Calculated properties

Task: estimate the r2SCAN meta-GGA result for the recoil ejection of SiH2 from the surface of Si(111) with an on-top H monolayer (one per top Si) plus an additional 1.7 HCl per nm² (center-of-mass impulse on SiH2 along the outward normal, with its Si atom 0.93 Å below the highest atom and 2 Si-Si bonds to the substrate, cell area 1.15 nm², T = 0 K) (remark: Bader's method divides the host's own bonds unreliably).
Answer: Bader effective charge of the struck silicon atom before momentum transfer 1.37 e and avg. Bader charge (bonded Si neighbors, pre-kick) 0.55 e